Calculated properties

Ba2ZnMoO6 (space group Fm-3m), temperature: 900, bands: hse06, carriers: electrons, doping: 19 by AMSET without the carriers' screening of phonons (r²SCAN's bands fitted to HSE06's, with spin-orbit coupling) => AMSET-calculated electron mobility μe at 900 K 1 cm² V⁻¹ s⁻¹, μe (AMSET, 900 K, second-best axis) 1 cm² V⁻¹ s⁻¹, fraction of electron scattering due to polar phonons in the pure crystal at 900 K 100 %, polar optical phonon scattering rate of electrons in the pure crystal at 900 K 943.6 per ps, AMSET-calculated mobility at 900 K for an electron concentration of 10¹⁹ cm⁻³ 1 cm² V⁻¹ s⁻¹, n-type electrical conductivity from AMSET at a carrier density of 10¹⁹ cm⁻³ and T = 900 K 1 S/cm